{"compound": "K2SrZn2S4", "space_group": "C2/m, no. 12", "method": "PBEsol", "orientationally averaged effective hole mass (harmonic average) [m₀]": 0.880, "GH [GPa]": 14.39, "VRH Young's modulus [GPa]": 36.15, "polycrystalline Poisson's ratio ν (Hill average)": 0.256, "speed of sound (longitudinal, polycrystalline) [km/s]": 3.725}
{"compound": "PdAu3In2", "space_group": "C2/m", "method": "HSE12s", "calculated VBM–CBM gap [eV]": 0.0}
{"compound": "ordered BiOCl0.5Br0.5", "system": "isolated sheet, in-plane strain εxx = εyy = -2%", "method": "PBEsol", "remark": "doubtful", "valence band maximum below the vacuum level [eV]": 7.1}
{"compound": "Sn2Ge3", "space_group": "C2", "system": "In substituting for Sn (next to 2 Ge and 2 Sn), 1 in 12", "method": "r2SCAN", "a-axis length [angstrom]": 13.46, "lattice parameter b [angstrom]": 6.041, "unit cell dimension c [angstrom]": 9.520, "mean distance between the dopant and its 4 nearest neighbours [angstrom]": 2.704, "per-atom volume change ΔV/V0 [%]": -0.087}
{"compound": "Ga8Sn", "space_group": "I4/mmm", "system": "(100) surface, 8.7 Å film", "method": "PBEsol", "surface formation energy [J/m²]": 0.6}
{"compound": "(100)-oriented Ni3CuAl2 surface", "space_group": "Cmmm, no. 65", "system": "film thickness 3.5 Å", "method": "r2SCAN", "mean NN distance [angstrom]": 2.389, "film thickness measured between the outermost atomic centers [angstrom]": 2.142, "shortest interatomic distance d_min [angstrom]": 2.369}
{"compound": "Sc6Zn5Sn", "system": "slab cut parallel to the (010) plane, ~7 Å thick ({110} of the parent cubic lattice), outermost Sc replaced by Lu", "method": "PBEsol", "mean NN distance [angstrom]": 2.863, "thickness between the outermost atoms [angstrom]": 5.140, "distance from a substituted site to the nearest host atom in the film [angstrom]": 2.885}
{"compound": "WMo2VS8", "space_group": "P3m1, no. 156", "system": "neutral vacancy on the S sublattice (site 2 of 8), cell size N_atoms = 36", "method": "HSE06+D3(BJ)", "net μ_spin per cell [μ_B]": 1, "largest local magnetic moment (spin contribution) [μ_B]": 0.306}
{"compound": "La3Pt7Ag2", "space_group": "C2/m", "method": "HSE06", "DOS within ~0.4 eV of EF [states/eV per atom]": 0.426}
{"compound": "SrLa4Se5", "space_group": "I4/mmm, no. 139", "method": "MS-B86bl", "remark": "doubtful: it includes the strain energy of another functional's geometry", "E_f [eV atom⁻¹]": -2.0}
{"compound": "(10-10)-oriented Sc6Zr2Ag surface", "space_group": "P-62m, no. 189", "system": "film thickness 21.8 Å", "method": "r2SCAN", "surface formation energy [J/m²]": 1.6}
{"compound": "Sc2MnTiO6", "space_group": "R3, no. 146", "method": "r2SCAN+rVV10", "largest local magnetic moment (spin contribution) [μ_B]": 4.202}
{"compound": "Ta2Si", "space_group": "I4/mcm, no. 140", "system": "substitutional Zn impurity at the Ta site, substituted fraction x = 1/16", "method": "r2SCAN", "DOS within ~0.4 eV of EF [states/eV per atom]": 0.513}
{"compound": "(001)-oriented PtNi2B surface", "space_group": "Cmcm, no. 63", "system": "film thickness 10.5 Å", "method": "HSE06", "E_vac − EF [eV]": 4.3}
{"compound": "Zr2SnPtSe8", "space_group": "P3m1", "system": "As substituting for Se (site 3 of 8), 1 in 32", "method": "r2SCAN", "remark": "doubtful: it includes the strain energy of another functional's geometry", "substitutional energy [eV]": 2.1}
{"compound": "MnCu3Al6", "space_group": "P3m1", "method": "MACE-MPA-0 (machine-learned potential)", "softest optical mode frequency at q = 0 (negative if unstable) [cm^-1]": 85.19}